Q: What does RPBE give for diffusion of the Si self-interstitial along the Σ5 (210)[001] symmetric tilt grain boundary in fluorite NiSi2 (remark: not checked against measurements; the defect's lowest form includes an antisite, and might come apart)?
A: The segregation energy from the same defect in bulk NiSi2 (negative if bound) is -3.37 eV.

Task: estimate the DFT-HSE06 result for an O vacancy occupied by a single H atom in amorphous In-Ga-Zn-O (In:Ga:Zn = 1:4:1) (mean over 5 sites in a 1 In + 2 Ga environment) (remark: a learned potential made the glass; not checked against measurements).
Answer: lowest single-hop barrier (charge +1, from H on metal to a hydroxyl) 1.36 eV

Task: estimate the RPBE + defect scattering theory result for interstitial F in Mo3Si (Pm-3n) (remark: not checked against measurements).
Answer: residual resistivity in the dilute limit 14.9 μΩ cm per at.%

Task: estimate the r2SCAN+rVV10 result for Pca2₁ Hf0.5Zr0.5O2 with 3.12% Gd on cation sites and 1.56% F on anion sites (σ = 0, single SQS configuration, Zr16Hf15GdO63F) (remark: not checked against measurements).
Answer: mean optical permittivity 4.85

Task: estimate the DFT-HSE06 result for interstitial H near the interface of amorphous SiO2 on amorphous InGaZnO4 (model 2) (0.6 Å into the amorphous InGaZnO4 from interface 1, bonded to 1 O at charge +1, bonded to 1 In + 1 Zn at charge -1) (remark: one site in one model; one charge is only metastable; the glass itself may hold the carrier; includes a wider rearrangement of the stack; this method missed its lab check; includes rebonding).
Answer: mass-weighted displacement ΔQ between the charge states (+1/-1) 16.3 amu^½ Å

Q: What does r2SCAN+rVV10 give for monoclinic (P21/c) Hf0.5Zr0.5O2 with Al on 12.5% of the cation sites and compensating vacancies on 3.12% of the O sites (clamped to the polar phase's (111) plane at -2% biaxial strain, in its own lowest orientation, one quasi-random Hf14Zr14Al4O62 cell) (remark: the monoclinic phase is strongly distorted)?
A: The effective coordination number of O is 3.0 and the mean bond length of O is 2.068 Å.

Task: estimate the binary-encounter-Bethe (BEB) theory on Hartree-Fock orbitals with an ωB97M-V threshold result for gaseous GeH (name: germylidyne radical) (remark: not checked against measurements).
Answer: electron-impact ionization rate coefficient (Maxwellian electrons, kT = 2 eV) 6.6e-16 m³/s, electron-impact ionization rate coefficient (Maxwellian electrons, kT = 3 eV) 3.5e-15 m³/s, electron-impact ionization rate coefficient (Maxwellian electrons, kT = 5 eV) 1.5e-14 m³/s and electron-impact ionization rate coefficient (Maxwellian electrons, kT = 10 eV) 5.4e-14 m³/s

Q: What does PBEsol on HSE06 geometries give for substitutional B on the Si site adjacent to substitutional P on the Si site in α-quartz O2Si (P3221) (charge +1, spin 1/2, about C1 symmetry, nucleus: O with 2 Si at 1.59 to 1.62 Å, 2.64 Å from the atom with the most spin)?
A: The isotropic ¹⁷O hyperfine coupling a is -1.78 MHz, the axial ¹⁷O hyperfine coupling b (A∥ = a + 2b) is -8.36 MHz, the quadrupole coupling eQVzz/h of ¹⁷O is -5.19 MHz and the net spin on the atom (in its Voronoi cell) is 0.050 electrons.

Q: What does ωB97M-V//ωB97X-D3(BJ) give for the gas-phase dissociative electron attachment e⁻ + Ru(allyl)(CO) → Ru(allyl)⁻ + CO (remark: not checked against measurements; a ground state's spin is unsure; spin-contaminated; lacks the spin-orbit correction)?
A: The thermochemical threshold energy at 0 K is 1.69 eV.

Task: estimate the DD-r2SCAN result for substitutional C adjacent to a Si vacancy in diamond cubic Si (Fd-3m) (total spin moment of 1 μB in the -1 charge state and 0 μB in the -2 charge state) (remark: the spin is unsure; a lower electronic state was found; such values missed their lab check).
Answer: relaxation energy (charge -1, from the geometry of charge -2) 0.29 eV, Huang Rhys factor (charge -1, from the geometry of charge -2) 17, effective phonon energy (charge -1, along the -1/-2 configuration coordinate) 16 meV, relaxation energy (charge -2, from the geometry of charge -1) 0.29 eV, Huang Rhys factor (charge -2, from the geometry of charge -1) 18 and effective phonon energy (charge -2, along the -1/-2 configuration coordinate) 16 meV

Task: estimate the scalar-relativistic MP2 result for a pair of neutral F and Si atoms in vacuum (lowest-energy electronic solution found, vs. two non-interacting atoms) (remark: not checked against measurements).
Answer: interaction energy (1.4 Å apart) -5.323 eV

Q: What does DFT-HSE06 give for Co on Al's site in zinc-blende AlAs (F-43m) (with the pure elements as reservoirs) (remark: a hybrid suits this metal reservoir poorly; not checked against measurements)?
A: The formation energy with Fermi level in mid gap is 1.14 eV, the most stable charge with Fermi level in mid gap is -1 e, the formation energy with Fermi level at valence band top (charge 0) is 1.82 eV and the formation energy with Fermi level at valence band top (charge -1) is 2.18 eV.

Q: What does r2SCAN+rVV10//rev-vdW-DF2 give for the reaction IrH(PF3)* → IrH* + PF3* on Ir(111) (remark: this method puts whole depositions too far uphill)?
A: The reaction energy (each species adsorbed separately) is -0.07 eV.

Q: What does DFT-PBEsol give for anatase-phase TiO2 with 2 B substituted for Ti and 1 O atom removed in a cell of 12 formula units (relaxed to zero stress, lowest-energy configuration sampled) (remark: the same calculation in r2SCAN+rVV10 missed its lab check; the rutile cell is partly reconstructed; the rutile cell can't hold a distortion that may lower it; these methods wrongly put other TiO2 phases below rutile)?
A: The energy relative to the rutile phase is -21.4 meV per formula unit.

Task: estimate the HSE06 on r2SCAN geometries result for an O atom (bonded to 1 In, 1 Ga and 1 Zn; 2.54 Å from the defect) at interstitial H (charge -1; as a hydroxyl; nearest metals Ga at 2.5 Å, In at 2.6 Å, In at 2.8 Å, In at 2.8 Å and In at 3.1 Å) in InGaZnO4 in a low-density amorphous state at 5.24 g/cm³ (remark: such values missed their lab check; a learned potential made the glass; metals trap two of the electrons, and in HSE06 such forms are almost never as stable as charge +1).
Answer: quadrupole coupling C_Q of ¹⁷O 4.52 MHz

Task: estimate the HSE06 + Boltzmann transport with a constant mean free path result for tetragonal lanthanum ruthenium boride LaRu4B4 (P42/n) (geometry optimized at the r²SCAN level) (remark: not checked against measurements).
Answer: transverse orbital magnetoresistance Δρ/ρ (averaged over three axes, with field times mean free path at 100 T nm) 2.0 %, transverse orbital magnetoresistance Δρ/ρ (averaged over three axes, with field times mean free path at 1000 T nm) 43 %, longitudinal orbital magnetoresistance Δρ/ρ (averaged over three axes, with field times mean free path at 100 T nm) 0.82 % and longitudinal orbital magnetoresistance Δρ/ρ (averaged over three axes, with field times mean free path at 1000 T nm) 16 %

Q: What does r2SCAN+rVV10 on r2SCAN geometries give for zinc interstitial in hydrogenated SiCN glass, 21 at.% hydrogen (net charge 0, mean of per-cell minimum-energy sites) (remark: not checked against measurements; the glass is a bond-switching model; the guest binds to a flaw of the glass in some cells)?
A: The solution energy (against bulk Zn) is -0.31 eV and the solution energy (against a free Zn atom) is -2.00 eV.

Q: What does binary-encounter-Bethe (BEB) theory on Hartree-Fock orbitals with an ωB97M-V threshold give for gaseous SiF2(OiPr) (name: difluoro(isopropoxo)silicon) (remark: not checked against measurements)?
A: The total electron-impact ionization cross section at 70 eV is 12.6 Å², the total electron-impact ionization cross section at 100 eV is 12.8 Å², the total electron-impact ionization cross section at 200 eV is 10.8 Å², the total electron-impact ionization cross section at 500 eV is 6.68 Å² and the total electron-impact ionization cross section at 1000 eV is 4.14 Å².

Q: What does r2SCAN+rVV10 give for the reaction MoCl5 → MoCl4* + Cl* at a full inhibitor layer of 3-hexyne (bound by hexyne → C6H9* + ½ H2; 3.0 per nm²) on clean Pt(111) (1.67 nm² periodic slab model) (remark: not checked against measurements; a surface atom is drawn up, over an unknown barrier; an unconfirmed saddle)?
A: The transition-state energy (relative to the separated reactants) is 0.73 eV and the shift of the transition-state energy by the inhibitor (inhibited less uninhibited surface, each at its best site) is 3.84 eV.

Task: estimate the LAK on r2SCAN geometries result for an O atom (neighbours Ga at 1.86 Å (which has 3 O), Ga at 1.86 Å (4 O), Ga at 2.18 Å (4 O); 2.16 Å from the defect) at an O vacancy (charge +1; the missing O was bonded to 3 Ga; nearest metals Ga at 1.2 Å, Ga at 1.8 Å, Ga at 3.3 Å, Ga at 3.6 Å and Ga at 3.6 Å) in amorphous In-Ga oxide (In:Ga = 1:5) (remark: a learned potential made the glass; this form is never the stable one in HSE06).
Answer: net s spin on the atom (in its PAW sphere) 0.024 electrons and net p spin on the atom (in its PAW sphere) 0.089 electrons

Q: What does scalar-relativistic MP2 give for a pair of neutral Ga and Kr atoms in vacuum (lowest electronic state found, head-on collision, vs. center-of-mass energy) (remark: not checked against measurements)?
A: The distance of closest approach (at 1000 eV) is 0.604 Å and the distance of closest approach (at 3000 eV) is 0.419 Å.

Q: What does r2SCAN+rVV10 give for the ligand transfer F* + Ga(CH3)3 → CH3* + GaF(CH3)2, which hands CH3 to a top Zn atom (originally bonded to 4 F and 1 O) on fluorinated (10-10) facet of wurtzite-phase ZnO carrying 11.9 F per square nanometre (in-plane supercell area: 1.34 nm2) (remark: this method missed its lab check on barriers; a higher saddle may lie on the way; a lower path may exist; the barrier may be largely the molecule's release from another site; the surface is metastable, as it has a lower form)?
A: The activation barrier (from the adsorbed state) is 0.28 eV, the transition-state energy (relative to the separated reactants) is -0.63 eV, the reverse barrier (from the adsorbed products) is 0.66 eV and the overall barrier (largest rise from any state to a later one, desorption included) is 1.52 eV.

Task: estimate the transition-state theory on rev-vdW-DF2//r2SCAN+rVV10 result for the etch step CH3F(g) → CH3 (on 1 O) + F (on 2 Sr) (CH3F breaking its C-F bond) on clean tetragonal SrTiO3(001) with SrO as the outermost layer (in-plane supercell area: 1.21 nm2) (remark: not checked against measurements).
Answer: log10 of the rate of crossing the barrier in s⁻¹ (from the gas at 1 Torr, per free site, 25 °C) -20.5, log10 of the rate of crossing the barrier in s⁻¹ (from the gas at 1 Torr, per free site, 250 °C) -10.7, log10 of the rate of crossing the barrier in s⁻¹ (from the gas at 1 Torr, per free site, 600 °C) -5.3, log10 of the rate constant of crossing the barrier in s⁻¹ (from the adsorbed state, 25 °C) -15.9, log10 of the rate constant of crossing the barrier in s⁻¹ (from the adsorbed state, 250 °C) -3.9 and log10 of the rate constant of crossing the barrier in s⁻¹ (from the adsorbed state, 600 °C) 2.6

Q: What does DFT-r2SCAN give for an O atom (bonded to 1 Ga and 2 Zn; 3.22 Å from the defect) at an O vacancy holding one H (charge -1; as H on metal; the missing O was bonded to 2 Ga and 1 Zn; nearest metals Ga at 1.4 Å, Zn at 1.5 Å, Ga at 2.1 Å, Zn at 3.1 Å and Ga at 3.3 Å) in amorphous Ga-Zn-O with Ga:Zn = 2:1 (remark: such values missed their lab check; a learned potential made the glass; metals trap two of the electrons, and in HSE06 such forms are almost never as stable as charge +1)?
A: The quadrupole coupling C_Q of ¹⁷O is 5.34 MHz and the field-gradient asymmetry η is 0.27.

Task: estimate the transition-state theory on optB88-vdW//r2SCAN+rVV10 result for the reaction Mo(CO)6 → Mo(CO)5* + CO at a full inhibitor layer of CF3COOH (bound by CF3COOH + NH2* → C2O2F3* + NH3; 3.4 per nm²), less one molecule per cell, on amorphous Si3N4, surface groups: 4.3 NH2/nm² + 4.3 NH/nm² (A = 1.16 nm², P = 10 Pa) (remark: not checked against measurements; its edge-sharing tetrahedra may be unusually reactive; one patch of a glass that a learned potential made; the slab has a lower form; with estimated vibrations).
Answer: log10 of the net rate per site in s⁻¹, ignoring competing reactions (150 °C) -8.5, log10 of the net rate per site in s⁻¹, ignoring competing reactions (250 °C) -7.1 and log10 of the net rate per site in s⁻¹, ignoring competing reactions (350 °C) -6.1

Q: What does DFT-HSE06 give for interstitial H in amorphous In-Ga-Zn-O with an In:Ga:Zn atomic ratio of 4:1:1 (174-atom supercell, sample 2, E_F at the CBM, referenced to ½H2) (remark: a learned potential made the glass; the activation energy is too high, to judge by measurements)?
A: The lowest formation energy plus long-range migration barrier (charge +1) is 0.02 eV.

Q: What does r2SCAN + transition-state theory with r2SCAN vibrations give for Al-Y divacancy in Al2Y (Fd-3m) (remark: this method missed its lab check on diffusion in compounds)?
A: The log10 of the defect's own diffusion coefficient in cm²/s at 300 °C is -10.4.

Task: estimate the r2SCAN-D4//ωB97X-D3(BJ) result for the gas-phase ion-pair formation e⁻ + nOctSH → CH3CH2CH2CH2CH2CH2CH2CH2⁺ (rearranged) + SH⁻ + e⁻ (parent molecule: 1-octanethiol) (remark: not checked against measurements).
Answer: thermochemical threshold energy at 0 K 7.55 eV

Q: What does r2SCAN with HSE06 band edges give for an interstitial Ru atom in cubic O3Y2 (Ia-3) (remark: a lower state may be missing)?
A: The zero phonon line (hole capture at charge +1) is 3.60 eV, the relaxation energy (hole capture at charge +1) is 1.42 eV, the mean phonon energy (hole capture at charge +1) is 51 meV, the lower bound on the Huang Rhys factor (hole capture at charge +1) is 27.9, the classical barrier to nonradiative capture (hole capture at charge +1) is 0.83 eV and the emission width at 300 K (hole capture at charge +1) is 0.73 eV.

Q: What does B3LYP-D4/C-PCM give for the third transition state in the aqueous cleavage of the Si-N bond of Si(NH2)2-NH in the ring Si(NH2)2NH(SiH2NH)2 (a cluster model of silicon nitride) by F⁻ (3 further explicit waters, etchant at 1 mol/L, associative path; at this point: Si-N breaks)?
A: The Si-N distance (bond to the leaving group) is 2.223 Å and the magnitude of the imaginary frequency is 102 cm-1.

Task: estimate the harmonic transition-state theory on rev-vdW-DF2 result for the reaction Pt(MeCp)(CH3)3* → Pt(cyclo[C(CH2)CHCHCHCH])(CH3)3* + H* on Si-terminated PtSi(011) (axes b < a < c) (remark: this method missed its lab check on barriers; a pose with a barely broken bond is lower).
Answer: log10 of the backward rate constant in s⁻¹ (300 °C, per site at unit coverages) -0.6

Q: What does CCSD(T)//ωB97X-D3(BJ) give for the gas-phase dissociation AlHMeCl → AlMeCl + H (remark: not checked against measurements)?
A: The bond dissociation energy at 0 K is 3.59 eV.